First-principles data

According to r²SCAN+rVV10, C<sub>16</sub>H<sub>14</sub>ClNO in P2<sub>1</sub>, no. 4 has a shortest C–H bond length of 1.08 Å, a shortest C–C distance of 1.39 Å, a shortest C–N bond length of 1.44 Å, a shortest O–N bond length of 1.44 Å and a shortest C–Cl bond length of 1.75 Å.